Compound  Space group  Case  Theory  Remark  Result
corundum (alumina)  -  H–Y complex (H(i)–Y(Al)), global-minimum configuration found for each charge state  DD-r²SCAN  not checked against measurements  lowest principal value of the elastic dipole (positive if it expands the crystal) (charge +1, Fermi level at the valence band top) 24.0 eV; middle principal value of the elastic dipole (positive if it expands the crystal) (charge +1, Fermi level at the valence band top) 26.5 eV; highest principal value of the elastic dipole (positive if it expands the crystal) (charge +1, Fermi level at the valence band top) 31.2 eV
sphalerite (zinc sulfide)  -  Al–Al complex (Al(Zn)–Al(Zn)), global-minimum configuration found for each charge state  HSE  the pair may not be bound; not checked against measurements  lowest principal value of the elastic dipole (positive if it expands the crystal) (charge +2, Fermi level at the valence band top) 2.7 eV; middle principal value of the elastic dipole (positive if it expands the crystal) (charge +2, Fermi level at the valence band top) 2.9 eV; highest principal value of the elastic dipole (positive if it expands the crystal) (charge +2, Fermi level at the valence band top) 3.0 eV
wurtzite GaN  P63mc  Sn on Ga's site next to a vacancy of Ga, in its lowest form at each charge  DD-r²SCAN  not checked against measurements  lowest principal value of the elastic dipole (positive if it expands the crystal) (charge -1, Fermi level at the valence band top) 8.4 eV; middle principal value of the elastic dipole (positive if it expands the crystal) (charge -1, Fermi level at the valence band top) 10.3 eV; highest principal value of the elastic dipole (positive if it expands the crystal) (charge -1, Fermi level at the valence band top) 12.8 eV
rutile tin dioxide  -  In–In complex (In(Sn)–In(Sn)), global-minimum configuration found for each charge state  HSE  the supercell may bias an open shell's anisotropy; not checked against measurements  lowest principal value of the elastic dipole (positive if it expands the crystal) (charge 0) 2.7 eV; middle principal value of the elastic dipole (positive if it expands the crystal) (charge 0) 16.7 eV; highest principal value of the elastic dipole (positive if it expands the crystal) (charge 0) 23.4 eV
MgO (magnesium oxide)  Fm-3m  Sc–Na complex (Sc(Mg)–Na(Mg)), global-minimum configuration found for each charge state  HSE  not checked against measurements  lowest principal value of the elastic dipole (positive if it expands the crystal) (charge 0) 8.4 eV; middle principal value of the elastic dipole (positive if it expands the crystal) (charge 0) 8.6 eV; highest principal value of the elastic dipole (positive if it expands the crystal) (charge 0) 9.1 eV
rhombohedral lanthanum aluminate  -  Fe substitutional on Al (Fe(Al)), global-minimum configuration found for each charge state  r²SCAN  rough, as the host's stress is far from linear; the supercell may bias an open shell's anisotropy; not checked against measurements  lowest principal value of the elastic dipole (positive if it expands the crystal) (charge -1, Fermi level at the valence band top) 8.9 eV; middle principal value of the elastic dipole (positive if it expands the crystal) (charge -1, Fermi level at the valence band top) 13.8 eV; highest principal value of the elastic dipole (positive if it expands the crystal) (charge -1, Fermi level at the valence band top) 15.8 eV
monoclinic HfO2  P21/c  In on Hf's site next to Ti on Hf's site, in its lowest form at each charge  DD-r²SCAN  the pair may not be bound; the supercell may bias an open shell's anisotropy; not checked against measurements  lowest principal value of the elastic dipole (positive if it expands the crystal) (charge -3, Fermi level at the valence band top) 5.5 eV; middle principal value of the elastic dipole (positive if it expands the crystal) (charge -3, Fermi level at the valence band top) 8.2 eV; highest principal value of the elastic dipole (positive if it expands the crystal) (charge -3, Fermi level at the valence band top) 21.0 eV
C  Fd-3m  Mg on C's site next to N on C's site, in its lowest form at each charge  HSE  -  lowest principal value of the elastic dipole (positive if it expands the crystal) (charge 0) 23.2 eV; middle principal value of the elastic dipole (positive if it expands the crystal) (charge 0) 31.3 eV; highest principal value of the elastic dipole (positive if it expands the crystal) (charge 0) 32.0 eV
HfZrO4 (HZO)  Pc  Sr–F complex (Sr(Hf)–F(O)), alloy with ordered site occupancies, energetically preferred defect structure taken separately for each charge  HSE  unreliable, as a carrier is only weakly bound; not checked against measurements  lowest principal value of the elastic dipole (positive if it expands the crystal) (charge -3, Fermi level at the valence band top) 12.0 eV; middle principal value of the elastic dipole (positive if it expands the crystal) (charge -3, Fermi level at the valence band top) 18.4 eV; highest principal value of the elastic dipole (positive if it expands the crystal) (charge -3, Fermi level at the valence band top) 36.9 eV
rutile germanium dioxide  -  interstitial Be (Be(i)), in the lowest-energy configuration along its migration path  HSE  not checked against measurements  lowest principal value of the elastic dipole (positive if it expands the crystal) (charge +2, Fermi level at the valence band top) 7.2 eV; middle principal value of the elastic dipole (positive if it expands the crystal) (charge +2, Fermi level at the valence band top) 11.6 eV; highest principal value of the elastic dipole (positive if it expands the crystal) (charge +2, Fermi level at the valence band top) 11.6 eV
β-silicon nitride  -  Hf–C complex (Hf(Si)–C(Si)), global-minimum configuration found for each charge state  DD-r²SCAN  the supercell may bias an open shell's anisotropy; not checked against measurements  lowest principal value of the elastic dipole (positive if it expands the crystal) (charge -1, Fermi level at the valence band top) -1.2 eV; middle principal value of the elastic dipole (positive if it expands the crystal) (charge -1, Fermi level at the valence band top) 1.6 eV; highest principal value of the elastic dipole (positive if it expands the crystal) (charge -1, Fermi level at the valence band top) 30.1 eV
4H-silicon carbide  -  vanadium substitutional on Si next to an Al substitutional on Si, global-minimum configuration found for each charge state  r²SCAN  not checked against measurements  lowest principal value of the elastic dipole (positive if it expands the crystal) (charge -1, Fermi level at the valence band top) 8.7 eV; middle principal value of the elastic dipole (positive if it expands the crystal) (charge -1, Fermi level at the valence band top) 9.9 eV; highest principal value of the elastic dipole (positive if it expands the crystal) (charge -1, Fermi level at the valence band top) 13.0 eV
wurtzite aluminum nitride  P63mc  S–S complex (S(N)–S(N)), global-minimum configuration found for each charge state  DD-r²SCAN  not checked against measurements  lowest principal value of the elastic dipole (positive if it expands the crystal) (charge 0) 32.8 eV; middle principal value of the elastic dipole (positive if it expands the crystal) (charge 0) 38.8 eV; highest principal value of the elastic dipole (positive if it expands the crystal) (charge 0) 43.4 eV
diamond cubic Si  Fd-3m  Bi on Si's site next to interstitial Cl, in its lowest form at each charge  r²SCAN  -  lowest principal value of the elastic dipole (positive if it expands the crystal) (charge 0) 15.3 eV; middle principal value of the elastic dipole (positive if it expands the crystal) (charge 0) 15.7 eV; highest principal value of the elastic dipole (positive if it expands the crystal) (charge 0) 29.1 eV
hexagonal La2O3  P-3m1  F on O's site next to a vacancy of O, in its lowest form at each charge  DD-r²SCAN  the supercell may bias an open shell's anisotropy; not checked against measurements  lowest principal value of the elastic dipole (positive if it expands the crystal) (charge -1, Fermi level at the valence band top) 2.5 eV; middle principal value of the elastic dipole (positive if it expands the crystal) (charge -1, Fermi level at the valence band top) 6.1 eV; highest principal value of the elastic dipole (positive if it expands the crystal) (charge -1, Fermi level at the valence band top) 8.8 eV
alpha-quartz silica  -  S–C complex (S(O)–C(Si)), global-minimum configuration found for each charge state  DD-r²SCAN  not checked against measurements  lowest principal value of the elastic dipole (positive if it expands the crystal) (charge 0) -7.3 eV; middle principal value of the elastic dipole (positive if it expands the crystal) (charge 0) -2.5 eV; highest principal value of the elastic dipole (positive if it expands the crystal) (charge 0) 4.1 eV
BN (boron nitride)  F-43m  C–Be complex (C(B)–Be(B)), global-minimum configuration found for each charge state  r²SCAN  the pair may not be bound; not checked against measurements  lowest principal value of the elastic dipole (positive if it expands the crystal) (charge -2, Fermi level at the valence band top) 6.4 eV; middle principal value of the elastic dipole (positive if it expands the crystal) (charge -2, Fermi level at the valence band top) 14.3 eV; highest principal value of the elastic dipole (positive if it expands the crystal) (charge -2, Fermi level at the valence band top) 28.2 eV
cubic yttrium oxide  -  Ge–Ca complex (Ge(Y)–Ca(Y)), global-minimum configuration found for each charge state  r²SCAN  not checked against measurements  lowest principal value of the elastic dipole (positive if it expands the crystal) (charge 0) -9.7 eV; middle principal value of the elastic dipole (positive if it expands the crystal) (charge 0) -7.8 eV; highest principal value of the elastic dipole (positive if it expands the crystal) (charge 0) -4.3 eV
wurtzite zinc oxide  -  S–S complex (S(O)–S(O)), global-minimum configuration found for each charge state  HSE  the pair may not be bound; not checked against measurements  lowest principal value of the elastic dipole (positive if it expands the crystal) (charge 0) 22.0 eV; middle principal value of the elastic dipole (positive if it expands the crystal) (charge 0) 22.0 eV; highest principal value of the elastic dipole (positive if it expands the crystal) (charge 0) 22.9 eV
CaF2  Fm-3m  In on Ca's site next to a vacancy of Ca, in the lowest form on its migration path  HSE  not checked against measurements  lowest principal value of the elastic dipole (positive if it expands the crystal) (charge -1, Fermi level at the valence band top) 1.8 eV; middle principal value of the elastic dipole (positive if it expands the crystal) (charge -1, Fermi level at the valence band top) 3.6 eV; highest principal value of the elastic dipole (positive if it expands the crystal) (charge -1, Fermi level at the valence band top) 3.6 eV
cubic indium oxide  -  O–Sn complex (O(i)–Sn(In)), global-minimum configuration found for each charge state  DD-r²SCAN  not checked against measurements  lowest principal value of the elastic dipole (positive if it expands the crystal) (charge +1, Fermi level at the valence band top) 3.0 eV; middle principal value of the elastic dipole (positive if it expands the crystal) (charge +1, Fermi level at the valence band top) 6.7 eV; highest principal value of the elastic dipole (positive if it expands the crystal) (charge +1, Fermi level at the valence band top) 11.9 eV
cubic gallium arsenide  -  interstitial N (N(i)), global-minimum configuration found for each charge state  HSE  -  lowest principal value of the elastic dipole (positive if it expands the crystal) (charge -1, Fermi level at the valence band top) -1.1 eV; middle principal value of the elastic dipole (positive if it expands the crystal) (charge -1, Fermi level at the valence band top) 4.1 eV; highest principal value of the elastic dipole (positive if it expands the crystal) (charge -1, Fermi level at the valence band top) 11.3 eV
monoclinic zirconia  P21/c  Sr–Ge complex (Sr(Zr)–Ge(Zr)), global-minimum configuration found for each charge state  HSE  the pair may not be bound; not checked against measurements  lowest principal value of the elastic dipole (positive if it expands the crystal) (charge -4, Fermi level at the valence band top) 17.2 eV; middle principal value of the elastic dipole (positive if it expands the crystal) (charge -4, Fermi level at the valence band top) 30.3 eV; highest principal value of the elastic dipole (positive if it expands the crystal) (charge -4, Fermi level at the valence band top) 43.3 eV
sinoite (disilicon dinitride oxide)  -  F–Al complex (F(O)–Al(Si)), global-minimum configuration found for each charge state  r²SCAN  not checked against measurements  lowest principal value of the elastic dipole (positive if it expands the crystal) (charge 0) 2.6 eV; middle principal value of the elastic dipole (positive if it expands the crystal) (charge 0) 6.1 eV; highest principal value of the elastic dipole (positive if it expands the crystal) (charge 0) 7.2 eV
ZrSiO4  I41/amd  La on Zr's site next to P on Si's site, in its lowest form at each charge  HSEsol  the supercell may bias an open shell's anisotropy; not checked against measurements  lowest principal value of the elastic dipole (positive if it expands the crystal) (charge +1, Fermi level at the valence band top) 21.0 eV; middle principal value of the elastic dipole (positive if it expands the crystal) (charge +1, Fermi level at the valence band top) 24.0 eV; highest principal value of the elastic dipole (positive if it expands the crystal) (charge +1, Fermi level at the valence band top) 25.1 eV
monoclinic gallium oxide  -  Ga–N complex (Ga(i)–N(O)), global-minimum configuration found for each charge state  DD-r²SCAN  not checked against measurements  lowest principal value of the elastic dipole (positive if it expands the crystal) (charge 0) 23.1 eV; middle principal value of the elastic dipole (positive if it expands the crystal) (charge 0) 24.9 eV; highest principal value of the elastic dipole (positive if it expands the crystal) (charge 0) 31.7 eV
zinc-blende AlAs  F-43m  O on As's site next to Si on Al's site, in its lowest form at each charge  HSE  not checked against measurements  lowest principal value of the elastic dipole (positive if it expands the crystal) (charge +1, Fermi level at the valence band top) -17.4 eV; middle principal value of the elastic dipole (positive if it expands the crystal) (charge +1, Fermi level at the valence band top) -17.4 eV; highest principal value of the elastic dipole (positive if it expands the crystal) (charge +1, Fermi level at the valence band top) 0.6 eV
wurtzite beryllium oxide  -  interstitial Hf (Hf(i)), in the lowest-energy configuration along its migration path  GGA-PBEsol  a rival form or path lies close; not checked against measurements  lowest principal value of the elastic dipole (positive if it expands the crystal) (charge +4, Fermi level at the valence band top) 29.0 eV; middle principal value of the elastic dipole (positive if it expands the crystal) (charge +4, Fermi level at the valence band top) 31.2 eV; highest principal value of the elastic dipole (positive if it expands the crystal) (charge +4, Fermi level at the valence band top) 48.3 eV
zincblende gallium phosphide  F-43m  N–Cd complex (N(P)–Cd(Ga)), global-minimum configuration found for each charge state  r²SCAN  not checked against measurements  lowest principal value of the elastic dipole (positive if it expands the crystal) (charge -1, Fermi level at the valence band top) -7.7 eV; middle principal value of the elastic dipole (positive if it expands the crystal) (charge -1, Fermi level at the valence band top) -7.7 eV; highest principal value of the elastic dipole (positive if it expands the crystal) (charge -1, Fermi level at the valence band top) -5.0 eV
cubic scandium oxide  Ia-3  Mg–F complex (Mg(Sc)–F(O)), global-minimum configuration found for each charge state  DD-r²SCAN  not checked against measurements  lowest principal value of the elastic dipole (positive if it expands the crystal) (charge 0) -2.5 eV; middle principal value of the elastic dipole (positive if it expands the crystal) (charge 0) -1.4 eV; highest principal value of the elastic dipole (positive if it expands the crystal) (charge 0) -0.8 eV
diamond-cubic germanium  -  Sn–S complex (Sn(Ge)–S(Ge)), global-minimum configuration found for each charge state  r²SCAN  -  lowest principal value of the elastic dipole (positive if it expands the crystal) (charge +1, Fermi level at the valence band top) 4.6 eV; middle principal value of the elastic dipole (positive if it expands the crystal) (charge +1, Fermi level at the valence band top) 8.8 eV; highest principal value of the elastic dipole (positive if it expands the crystal) (charge +1, Fermi level at the valence band top) 8.8 eV